Simulation summary

[DFT-HSE06] hexagonal La2O3 (P-3m1, No. 164), substitutional Al impurity at the La site paired with a substitutional N impurity at the O site (AlLa–NO), charge 0, spin 1/2, on the O site with 6 La at a mean 2.73 Å, about Cs symmetry, nucleus: N with 5 La at 2.43 to 2.75 Å, part of the defect and with the most spin (remark: this charge is never the stable one): site-projected net spin of p character (PAW sphere) = 0.537 electrons